compound & system & theory & remark & ε(0/-1) − E_VBM, 4H-SiC [eV] \\
\hline
C DB (C3≡C•, central C on a top-layer Si site) near the SiO2/4H-SiC interface (polar faces, model 4) & 1.1 Å from the SiO2/4H-SiC(0001) Si-face interface (interface 1), on the 4H-SiC side & TASK & one site in one model; one charge is only metastable; the same calculation in HSE06 failed its lab check & 3.08 \\